Simulation summary

When TaMnPt2 [I4/mmm] is calculated with PET-OMat-S (machine-learned potential), the lowest ω_opt(Γ) (< 0 if imaginary) is 102.1 cm^-1. When Mo₂Nb₂SeTe₇ [P3m1] is calculated with SG4 (remark: doubtful: it includes the strain energy of another functional's geometry), the formation energy per atom is -0.41 eV/atom.